{"formula": "BeGeAs₂(112̄0) surface", "sg": "R3m", "case": "7.6 Å thick", "xc": "revPBE", "conduction band minimum below the vacuum level [eV]": 4.47}
{"formula": "Ba₃N", "sg": "P3̄1m", "case": "neutral Ba vacancy, Ba-rich limit, 24-atom supercell", "xc": "PBEsol", "formation enthalpy [eV]": 0.97}
{"formula": "Sc₆FeSb₂", "sg": "P6̄2m", "case": "Sn substituting for Sb, substituted fraction x = 1/6", "xc": "PBEsol", "substitution energy E_sub [eV]": 0.62}
{"formula": "SnGe2Si3N8", "sg": "C2", "case": "In substituting for Si (site 2 of 2), 1 in 6", "xc": "HSEsol", "calculated width of the largest electronic gap close to E_F [eV]": 1.958, "calculated energy gap between occupied and unoccupied states [eV]": 1.091, "total spin magnetic moment of the cell [Bohr magnetons]": 1, "highest spin moment of any atom [Bohr magnetons]": 0.425}
{"formula": "3R-MoS₂", "sg": "R3m", "case": "isolated sheet, 1-layer-thick film", "xc": "r2SCAN+D3(BJ)", "remark": "doubtful", "hole effective mass (harmonic mean over directions) [m0]": 2.839}
{"formula": "CoNi₃Si₈", "sg": "C2/m", "case": "neutral Si vacancy (site 1 of 4), 36 atoms per supercell, pure elements as reference", "xc": "PET-OMat-S (machine-learned potential)", "formation enthalpy [eV]": 1.23}
{"formula": "Sr₂MgIn₃Ag₂", "sg": "I4mm", "xc": "MACE-MPA-0 (machine-learned potential)", "V/N [A^3/atom]": 26.6}
{"formula": "Pt2Si", "sg": "I4/mmm", "case": "(100) surface, 9.8 Å film", "xc": "WC", "calculated band gap [eV]": 0.00}
{"formula": "thiogallate-type CdAl₂S₄", "case": "neutral Al vacancy (site 2 of 2), 35 atoms per supercell, pure elements as reference", "xc": "LDA", "remark": "doubtful: it includes the strain energy of another functional's geometry", "formation enthalpy [eV]": 7.01}
{"formula": "Sc3AlN4", "sg": "R-3m", "xc": "PBE", "ΔH_f [eV/atom]": -1.69}
{"formula": "rutile-type RhO₂", "xc": "PBE", "mean density of states in a window of roughly ±0.4 eV centred on E_F [states/eV per atom]": 0.595}
{"formula": "Cs3V2CrF12", "sg": "Amm2", "xc": "r2SCAN", "total magnetic moment per atom [μ_B/atom]": 0.39}
{"formula": "PbO-type FeTe", "case": "isolated sheet, 4 ML", "xc": "optB88-vdW", "mean density of states in a window of roughly ±0.2 eV centred on E_F [states/eV per atom]": 0.669, "degree of spin polarisation around E_F [%]": 12.60, "highest spin moment of any atom [Bohr magnetons]": 2.122}
{"formula": "ordered Hf₀.₅Ti₀.₅O₂", "sg": "C2", "case": "F substituting for O (next to 1 Hf and 2 Ti), 25% F-doped", "xc": "PBEsol", "total spin magnetic moment of the cell [Bohr magnetons]": 1, "highest spin moment of any atom [Bohr magnetons]": 0.693}
{"formula": "Ga₄TeSe₂S", "sg": "P3m1", "xc": "r2SCAN+D3(BJ)", "calculated width of the largest electronic gap close to E_F [eV]": 0.811, "calculated energy gap between occupied and unoccupied states [eV]": 0.811}
{"formula": "TaV₂C₃", "sg": "Immm", "xc": "PBEsol", "remark": "doubtful: it includes the strain energy of another functional's geometry", "mixing enthalpy with respect to Fm3̄m TaC and Fm3̄m VC [meV atom⁻¹]": 41.23}